Computed values

| compound | space group | case | theory | remark | result |
|---|---|---|---|---|---|
| Co3Ir2 | R-3m, #166 | - | r²SCAN + SOC | - | m_orb(Ir) for M ∥ c 0.032 Bohr magnetons; orbital moment of Ir for a-axis magnetisation 0.099 Bohr magnetons |
| Ba2Mg6RhZn | R-3m, #166 | - | DFT (r2SCAN) | - | closest Mg–Rh contact distance 2.54 Å; closest Mg–Zn contact distance 2.75 Å; closest Ba–Mg contact distance 3.72 Å |
| SrEuSi2N4 | I-4, #82 | - | r²SCAN+U | - | Curie temperature TC 5.5 K; mean-field transition temperature TMF 6.9 K; Weiss constant θ 6.9 K; energy width of the spin-wave spectrum 0.80 meV; spin-wave stiffness 2.4 meV Å²; exchange stiffness coefficient 0.06 pJ/m |
| AuOsBr6 | C2/m, #12 | - | r²SCAN+rVV10 | - | magnitude of e²qQ/h at the Os site 266 MHz; maximum osmium nuclear quadrupole resonance (NQR) frequency 135 MHz |
| La2Pt2Zn3 | C2/m, #12 | - | DFT (r2SCAN) | - | zz component of the Pt electric-field-gradient tensor in its principal axis system 27.4 ×10²¹ V/m²; EFG asymmetry parameter η at the Pt site 0.44 |
| Si–amorphous Ti0.8Ta0.2O2.1 interface | - | - | DFT (r2SCAN) | a learned potential made the glass; this method failed its lab check | mass density of the insulator 3.971 g cm⁻³; gate dielectric optical permittivity ε_opt 4.258 |
| Ba3Cu2HgO6 | P4/mmm | - | DFT (r2SCAN) | - | critical temperature for antiferromagnetic order 172 K |
| mullite-type Bi2Al4O9 | - | Bi(i), at the allowed chemical potentials that minimize its formation energy | r²SCAN with HSE06 band edges | further charges may be stable | formation energy at the VBM for charge state +2 0.73 eV |